Calculated properties

Pt5Pu (P6/mmm)
functional: r²SCAN
ΔH_f: -0.68 eV/atom
experiment: Pt5Pu (phase not stated): formation enthalpy = -265 kJ/mol (298 K, Knudsen effusion mass spectrometry)

CuTi7C16O48 (P-1)
functional: r²SCAN
ΔH_f: -1.83 eV/atom

Ni4La2GeSb3 (P-4m2)
functional: r²SCAN
ΔH_f: -0.74 eV/atom

SbO5As (P2_12_12_1)
functional: r²SCAN
ΔH_f: -1.39 eV/atom

SrS2 (strontium disulfide) (I4/mcm)
functional: r2SCAN+rVV10
ΔH_f: -1.66 eV/atom

W7HfSi16O48 (C2)
functional: r2SCAN+U
ΔH_f: -2.75 eV/atom

Li5ReN4 (Pmmn)
functional: r²SCAN
ΔH_f: -0.79 eV/atom

Nb2CaO4 (Pbcm)
functional: r2SCANh
ΔH_f: -2.94 eV/atom

TlVO3 (thallium(I) metavanadate) (Pbcm)
functional: r2SCAN+rVV10
ΔH_f: -2.12 eV/atom

BaGd2ZnO5 (Pnma)
functional: r²SCAN
ΔH_f: -3.09 eV/atom

TaLi2O3 (Immm)
functional: r²SCAN
ΔH_f: -2.57 eV/atom

Al2Ag3Rb (Cmcm)
functional: BEEF-vdW
ΔH_f: -0.07 eV/atom

Ru5CrCa24O36 (P-3)
functional: r²SCAN
ΔH_f: -2.73 eV/atom

Ru16Ca7SiO48 (Cm)
functional: r²SCAN
ΔH_f: -1.62 eV/atom

Ga5AgTe8 (P-42m)
functional: r2SCAN+rVV10
ΔH_f: -0.35 eV/atom

NbOBr3 (niobium oxide tribromide) (P-42_1m)
functional: r2SCAN+rVV10
ΔH_f: -1.57 eV/atom
experiment: NbOBr3 (phase not stated): formation enthalpy = -179.3 kcal/mol, or -1.555 eV/atom (298 K)

alpha-stannous sulfide
functional: rev-vdW-DF2
ΔH_f: -0.54 eV/atom
experiment: formation enthalpy = -100 kJ/mol (298 K)

W8SnBa7N24 (P1)
functional: HSE
ΔH_f: -0.50 eV/atom

AgAl3As2Te2 (P-4m2)
functional: r2SCAN+rVV10
ΔH_f: -0.47 eV/atom

Cu2CdGeSeS3 (Cm)
functional: r²SCAN
ΔH_f: -0.49 eV/atom

langasite-type barium niobium gallium silicate
functional: r²SCAN
ΔH_f: -2.88 eV/atom

Nb2TaB4 (Immm)
functional: r²SCAN
ΔH_f: -0.83 eV/atom

CoV2Ti2 (I4/mmm)
functional: r²SCAN
ΔH_f: -0.15 eV/atom

Bi2OF4 (C2/c)
functional: r²SCAN
ΔH_f: -2.34 eV/atom